First-principles data

| formula | symmetry | system | functional | remark | result |
|---|---|---|---|---|---|
| antiparallel bilayer of MgCl2 on H-MoTe2 midway between AbA BaC and AbA CbA stacking | - | stacking notation starts at the bottom, capitals mark anions, common in-plane lattice imposed on the layers | optB86b-vdW | not checked against measurements; sensitive to the choice of valence shells | energy difference ΔE with respect to the AbA BaC stacking order 12.37 meV per unit cell; distance from the top atomic plane of the lower layer to the bottom atomic plane of the upper layer 3.516 Å |
| gas-phase reaction Zn(N(CH3)2)(C2H5) → ZnH(N(CH3)2) + C2H4 | - | - | ωB97M(2)//PBE0-D3(BJ) | the same calculation in ωB97M-V missed its lab check on main-group barriers | activation enthalpy at 298 K (one step) 202.1 kJ mol⁻¹ |
| gas-phase reaction e + LaCl3(NH3) → NH3⁺ + LaCl3 + 2e | - | - | PBE0-D3(BJ)//ωB97X-D3(BJ) | not checked against measurements | minimum energy thermochemically required for the reaction at 0 K 11.24 eV |
| an O vacancy in amorphous In-Zn oxide (In:Zn = 5:1) | - | 174-atom sample no. 7, Fermi level at the conduction band minimum, against ½O2 | r²SCAN | a learned potential made the glass; not checked against measurements; the highest saddle's energy is only estimated; corrected for the glass's own relaxation | formation plus migration energy for long-range diffusion, from the lowest-energy site, charge state +2 1.62 eV |
| (100) surface of Si0.5Ge0.5 with each dimer capped by OH at silicon and H at germanium, the groups alternating sides along the row | - | Hf atom (in Cl3Hf; bonded to 3 Cl, and to O of the surface) of the adsorbed product of the step O-H* + HfCl4 → O-HfCl3* + HCl, areal coverage of 0.82 per square nanometer | r2SCAN ΔSCF on r2SCAN+rVV10 geometries | not checked against measurements; one random arrangement of the alloy; the product may have lower forms; less sure for a transition metal in a compound | initial-state contribution to the Hf 4f7/2 core-level shift relative to Hf bonded to 4 Cl in gas-phase HfCl4 -0.68 eV |
| one Li adatom on free-standing monolayer 1H-MoS2 with a 21.8° pentagon-heptagon tilt boundary containing S-S bonds | - | - | HSE06+rVV10 on r2SCAN+rVV10 geometries | the same calculation in r2SCAN+rVV10 missed its lab check | Eb at the lowest-energy site, relative to the free atom (positive = bound) 3.19 eV; transition-state energy for penetration relative to the free atom -2.01 eV; ΔE at the most stable site, relative to an adatom on the defect-free sheet -1.27 eV; ETS for penetration vs. adatom on the pristine sheet -0.08 eV |
| isolated Co⁰–Xe⁰ atom pair | - | lowest potential curve found, separated-atom asymptote set to zero | scalar-relativistic ωB97M-V | not checked against measurements | interatomic potential energy U(r) at r = 2.2 Å 1.425 eV; interatomic potential energy U(r) at r = 2.4 Å 0.840 eV; interatomic potential energy U(r) at r = 2.6 Å 0.580 eV; interatomic potential energy U(r) at r = 2.8 Å 0.474 eV |
| polar Pca2₁ orthorhombic ZrO2 | - | -2% biaxial strain in the (001) plane of the film | r2SCAN+rVV10 | - | density ρ 6.201 g cm⁻³; effective polar phonon frequency ω_eff 325 1/cm |
| isolated Ca⁰–Ge⁰ atom pair | - | μ < 0 if Ge is δ−, lowest-energy electronic solution found | scalar-relativistic r2SCAN | - | permanent dipole moment (PDM) at R = 1.8 Å -7.56 D; permanent dipole moment (PDM) at R = 2 Å -4.74 D; permanent dipole moment (PDM) at R = 2.2 Å -2.41 D; permanent dipole moment (PDM) at R = 2.4 Å -3.10 D |
| gaseous [ZnH(SMe)]2 | - | - | PBE0-D3(BJ) | - | d(Zn-H), centre to ligand 1.534 Å; d(Zn-S), centre to ligand 2.339 Å; central Zn atomic charge from intrinsic atomic orbitals 1.15 e; Bader charge of the central Zn atom 0.81 e; through-space distance between the two central atoms 3.009 Å |
| ordered inverse spinel Zn2SnO4 | P4122 | substitutional Al impurity at the Zn site (AlZn), site 4a, first coordination shell 6 × O, average site–O distance 2.13 Å | r2SCAN with HSE06 band edges | a further charge may be stable; this method missed its lab check | highest stable charge state 1 e; lowest stable defect charge state 0.00 e |
| thermal ALD, film: Al3Sc, starting surface: Al3Sc(111), mixed Al/Sc termination, pulse sequence: ScBr3, AlI3, H2 | - | doses: 10 Pa for 2 s then 100 Pa for 10 s then 100 Pa for 10 s, with 5 s purges | a mean-field microkinetic model on rev-vdW-DF2 (worse than guessing on published processes) | this model missed its lab check; etching; that may be false, as this functional puts deposition too far uphill; the amount may depend on the film's assumed reach | net areal density of Al atoms added per cycle at 400 °C -11 atoms/nm²; net areal density of Sc atoms added per cycle at 400 °C -3.8 atoms/nm² |
| clean Ge(100)-p(2×2) surface with asymmetric dimers | - | O atom (in ClMoO2; bonded to Mo, and to Ge of the surface) of the adsorbed product of the step MoO2Cl2 → MoO2Cl* + Cl*, areal coverage of 0.78 per square nanometer | PBEsol ΔSCF on r2SCAN+rVV10 geometries | its lab check passed, but had no case like this; the product may have lower forms; less sure, as electrons probably drifted into a level that the hole pulls down | O 1s BE (vs. E_vac of the adsorbate-free surface, one-point calibration to experiment) 535.21 eV |
| dissociative (e, 2e) ionization of an isolated SnH2(C2H4) molecule into free C2H4 and the loosely bound complex SnH2⁺ | - | - | CCSD(T)//ωB97X-D3(BJ) | not checked against measurements | minimum energy thermochemically required for the reaction at 0 K 8.25 eV |
| silicon on the Ru sublattice at the Σ3 (111)[1-10] symmetric tilt grain boundary in RuAl with the CsCl structure | - | boundary loaded with 3.24 solute atoms per nm² | PBEsol + Landauer transport | the same calculation in r2SCAN missed its lab check on pure metals' clean boundaries; may not be converged | segregation-induced change in GB specific resistance 0.49 fΩ m²; areal resistance 1.99 fΩ m²; ⟨R⟩, average electron reflection probability 73.4 %; conductance per area from the Landauer formula 0.3688 ×10¹⁵ S/m² |
| amorphous multicomponent oxide with In, Ga and Zn cations in a mole ratio of 5:1:3 | - | O atom (of a hydroxyl; neighbours In at 2.19 Å (which has 6 O), In at 2.21 Å (6 O), In at 2.44 Å (6 O); H at 0.966 Å; 0.97 Å from the defect) at interstitial H (charge +1; as a hydroxyl; nearest metals Zn at 2.3 Å, In at 2.6 Å, In at 2.7 Å, In at 2.7 Å and Zn at 3.0 Å), 1 eV smearing, energy calibration from the experimental ZnO peak position | r2SCAN with half a core hole | such values missed their lab check; a learned potential made the glass | photon energy at which the O K-edge absorption cross section first reaches 0.25 Mb 533.24 eV; O K-edge XAS centroid (528–548 eV) 540.06 eV; oxygen K-edge absorption peak energy (1st of 3 peaks) 535.0 eV; E_peak (O K-edge XAS, 2nd of 3 peaks) 541.7 eV; oxygen K-edge NEXAFS peak position (3rd peak out of 3) 546.6 eV |